reaction Al(CH3CH(CH2)CH3)(EtCp)* → Al(EtCp)* + CH3CH(CH2)CH3* on Al-terminated NiAl(100) by rev-vdW-DF2 (remark: this method missed its lab check; an adsorbate's ring lies on the surface, and has nearly left its metal) → activation energy from the adsorbed reactant 0.62 eV
the reaction SiHCl3* → SiHCl2* + Cl* on Si-terminated ZrSi2(021) (axes c < a < b) by r2SCAN+rVV10//rev-vdW-DF2 (remark: the same calculation in rev-vdW-DF2 missed its lab check; the saddle is mainly another motion than the bond's breaking) → activation energy from the adsorbed reactant 0.34 eV, transition-state level on the energy profile, with the gas-phase reactant as zero -0.05 eV